| compound | symmetry | case | theory | remark | result |
|---|---|---|---|---|---|
| Zn-O bond cleavage in Zn(OH)(H2O)2-OIn(OH)2(H2O) (a cluster model for In, Ga, Zn or Sn oxides such as IGZO or ITO) by aqueous HCl | - | reactants plus 3 explicit H2O, preformed etchant complex conc. 1 M, incoming group attaches to the metal first | LC-ωPBE-D3(BJ)/SMD//B3LYP-D4 | this method missed its lab check; includes the metal's uptake of water; the metal may hold too few waters; forms with a further bridge, which can be much lower, were left out | G_rel of the reactant complex (RC) at 25 °C, with the infinitely separated reactants set to zero -56.2 kJ mol⁻¹; ΔG of TS1 for Zn-Cl bond formation at 25 °C with respect to the separate reactants -46.1 kJ mol⁻¹; Gibbs free energy change from the separated reactants to the bond-intact intermediate bearing a new non-water ligand on the metal center at 25 °C -80.0 kJ mol⁻¹; ΔG‡(TS2) with respect to the separated reactants for Zn–O bond scission at 25 °C -49.9 kJ mol⁻¹; G_rel of the product complex (25 °C, reference: infinitely separated reactants) -72.9 kJ mol⁻¹ |
| SiH(NMe2)3 adsorbed on bare Cu2O(111) | - | coverage 0.81 per nm², reacted: split into SiC6H18N3 (on Cu and O) and OH (with O from the surface, unbound), 1 Si-H bond opened | ωB97M-V//r2SCAN+rVV10 | not checked against measurements; other products may be lower | adsorption energy with surface reaction, referenced to the gas-phase molecule (exothermic negative) -2.57 eV |
| cubic Y2O3 | - | Ru_i center | r²SCAN | - | closest ruthenium–oxygen distance, charge state +5 1.98 Å; closest ruthenium–oxygen distance, charge state +4 1.98 Å; closest ruthenium–oxygen distance, charge state +3 2.11 Å; closest ruthenium–oxygen distance, charge state +2 2.18 Å; closest ruthenium–oxygen distance, charge state +1 2.20 Å; closest ruthenium–oxygen distance, charge state 0 2.39 Å |
| am-InGaZnO4 | - | In atom (bonded to 6 O; 3.94 Å from the defect) at interstitial H (charge -1; as H on metal; nearest metals Zn at 1.6 Å, Zn at 1.8 Å, In at 2.7 Å, In at 2.7 Å and Zn at 3.2 Å) | HSE06 on r2SCAN geometries | such values missed their lab check, which had only other elements; a learned potential made the glass; usually not the lowest form at this charge; includes a lasting rearrangement of the glass | ¹¹⁵In C_Q -119 MHz |
| ferroelectric LiNbO3 | R3c | Cr on Nb's site | DD-RSH-CAM | less sure for a partly filled d or f shell; a charge may not be stable; this method missed its lab check | (3-/2-) charge transition level above the VBM 5.71 eV; (3-/2-) charge transition level below the CBM 0.58 eV |
| Si–Br bond-breaking reaction of SiH(SiH3)2–Br, a cluster model for Si following halogen-based etching, with OH⁻(aq) | - | direct mechanism with no adduct intermediate, 3 additional explicit waters, etchant concentration 1 mol/L | ωB97M-V/SMD//B3LYP-D4 | this method missed its lab check; the change with temperature is unreliable; rough, as its top isn't a saddle | Gibbs energy of activation at 80 °C taken as the largest increase from the reactants or any preceding minimum 44.4 kJ mol⁻¹; log10 of the reaction rate per bond in 1/s from the Eyring equation at 80 °C with 1 M etchant 6.3 |
| defect of charge +2 consisting of holes self-trapped as a peroxide in non-crystalline Ga2O3 | - | Fermi level at the conduction band minimum, against the perfect film | HISS | a learned potential made the glass; not checked against measurements, and a related check on crystals missed | standard deviation over sites at the top of the valence band of the formation energy (charge +2) 0.47 eV |
| gallium-doped Hf0.5Zr0.5O2 in the polar Pca2_1 phase, Ga on 12.5% of cation sites with compensating V_O on 3.12% of O sites | - | unstressed, disorder represented by a single Hf14Zr14Ga4O62 quasirandom cell | r2SCAN+rVV10 | - | effective coordination number (ECN) of O 3.2; average first-shell bond length of O 2.102 Å |
| beta-Si3N4 | P63/m | Al on Si's site next to a vacancy of N, charge +1, spin 1/2, on the N site with 3 Si at a mean 1.73 Å, about Cs symmetry, nucleus: Si with 3 N at 1.69 Å, with the most spin, mean of 2 alike | DD-PBE0 on HSE06 geometries | this charge is never the stable one; the isotropic part lacks core polarization | Si-29 contact hyperfine constant -143 MHz; axial spin-dipolar term b of the ²⁹Si A-tensor (A∥ = a_iso + 2b) -19.4 MHz |
| (2×1) Si(100) with Cl on every dimer atom, one each | - | etch step (*Ge)2(*SiCl)SiCl + Cl2(g) → (*Ge)2SiCl2 + *SiCl2 (Cl2 breaking the Si-Si dimer bond; Ge in place of two of the site's Si neighbours), 1.18 nm² surface cell | HSE06-D3(BJ)//r2SCAN+rVV10 | not checked against measurements | adsorption energy before reaction (negative if bound) -0.19 eV; ΔE_rxn (separated reactants → product) -1.56 eV |
| NbAs | I4_1md, #109 | isolated 0.59 nm thick (001) slab, 4 at. layers, dissimilar faces, top Nb-term. with ordered F(ads), 8.3 at./nm², T = 300 K, I ∥ lower-conductance in-plane <100>, atomic-sphere-projected | r²SCAN | magnetic here, unlike the bulk, perhaps spuriously; functionals differ widely on its moments | relative contribution of adsorbed fluorine to the ballistic conductance 3.9 %; proportion of the total ballistic conductance G_bal in atomic plane 1 from the top (a plane of niobium) 48.7 %; proportion of the total ballistic conductance G_bal in atomic plane 2 from the top (a plane of arsenic) 5.6 %; proportion of the total ballistic conductance G_bal in atomic plane 3 from the top (a plane of niobium) 26.9 %; proportion of the total ballistic conductance G_bal in atomic plane 4 from the top (a plane of arsenic) 14.9 % |
| gas-phase dissociative attachment (e + Hf(GeH3)Cl3 → GeH3 + HfCl3⁻) | - | - | r2SCAN-D4//ωB97X-D3(BJ) | not checked against measurements | Eth (thermochemical, 0 K) 1.45 eV |
| silicon nitride wet-etch step in which aqueous H3O⁺ breaks the Si-N bond of the model cluster Si(OH)3-N(SiH3)2 by acid hydrolysis | - | 3 extra explicit H2O, [etchant] = 1 M, associative pathway | ωB97M-V/SMD//B3LYP-D4 | this method missed its lab check; ωB97M-V's Si-N barriers are far below those from measured etch rates | Gibbs energy of activation at 25 °C taken as the largest increase from the reactants or any preceding minimum 67.5 kJ mol⁻¹; log10 of the reaction rate per bond in 1/s from the Eyring equation at 25 °C with 1 M etchant 1.0; log10 of the bimolecular Eyring rate constant per bond (L mol⁻¹ s⁻¹, 25 °C, dilute limit) 1.0 |
| gaseous SCl3⁺ | - | singlet, cation of: sulfur trichloride | ωB97X-D3(BJ) | - | centre-to-ligand S–Cl distance 1.958 Å; θ(Cl–S–Cl) 104 ° |
| W | Im-3m | free-standing 0.67 nm thick (110) film, 3 atomic layers, with 7 N atoms/nm² adsorbed in an ordered layer on the top face, 300 K, current along [001] | RPBE on rescaled r2SCAN geometries | not checked against measurements | ballistic conductance per unit width at E − EF = -0.2 eV 7.97 G₀/nm; ballistic conductance per unit width at E − EF = -0.1 eV 8.82 G₀/nm; ballistic conductance per unit width at E − EF = +0.1 eV 6.84 G₀/nm; ballistic conductance per unit width at E − EF = +0.2 eV 6.32 G₀/nm |
| bare NiAl(110) | - | reaction Mo(CO)6 → Mo(CO)5* + CO*, 0.92 nm² cell | r2SCAN+rVV10 | - | Bader charge of the reacting Ni atom at the transition state -1.26 e; Bader charge of the reacting Mo atom at the transition state 1.31 e; Bader charge of the reacting C atom at the transition state 0.54 e |